Computed values

LaNi2Al3 (space group Cmcm), dilute Zr solute
functional: DFT (r2SCAN)
remark: it replaces La
solution energy referenced to the solute chemical potential at saturation: 1.23 eV
volume difference relative to the pure host: -8.7 Å³ per solute atom

HZO (HfZrO4) (space group Pc), Sc_Hf–Sr_Hf pair, alloy in an ordered configuration
functional: hybrid DFT (HSE06)
remark: the host may rearrange around Sc_Hf–Sr_Hf(+1)
donor level (+/0) above E_v: 0.66 eV
donor level (+/0) below E_c: 4.92 eV